{"formula": "Sr2LaAl2O7", "sg": "I4/mmm", "xc": "r2SCAN", "imaginary part of the dielectric constant due to interband transitions at 0.5 eV": 14, "imaginary part of the dielectric constant due to interband transitions at 0.75 eV": 6.0, "imaginary part of the dielectric constant due to interband transitions at 1 eV": 2.0, "imaginary part of the dielectric constant due to interband transitions at 1.25 eV": 1.3, "imaginary part of the dielectric constant due to interband transitions at 1.5 eV": 0.67, "imaginary part of the dielectric constant due to interband transitions at 2 eV": 0.60}
{"formula": "YCu₈Ga₄", "sg": "I4/mmm", "xc": "r2SCAN", "imaginary part of the dielectric constant due to interband transitions at 3 eV": 11, "imaginary part of the dielectric constant due to interband transitions at 5 eV": 7.3}
{"formula": "Y₃Pt₂AuIn₃", "sg": "P-62m", "xc": "r2SCAN", "imaginary part of the dielectric constant due to interband transitions at 0.5 eV": 18, "imaginary part of the dielectric constant due to interband transitions at 0.75 eV": 14, "imaginary part of the dielectric constant due to interband transitions at 1 eV": 17, "imaginary part of the dielectric constant due to interband transitions at 1.25 eV": 22, "imaginary part of the dielectric constant due to interband transitions at 1.5 eV": 33, "imaginary part of the dielectric constant due to interband transitions at 2 eV": 25}
{"formula": "Ta₅Nb₄Rh₂", "sg": "C2/m", "xc": "r2SCAN", "imaginary part of the dielectric constant due to interband transitions at 0.5 eV": 121, "imaginary part of the dielectric constant due to interband transitions at 0.75 eV": 85, "imaginary part of the dielectric constant due to interband transitions at 1 eV": 66, "imaginary part of the dielectric constant due to interband transitions at 1.25 eV": 52, "imaginary part of the dielectric constant due to interband transitions at 1.5 eV": 41, "imaginary part of the dielectric constant due to interband transitions at 2 eV": 28}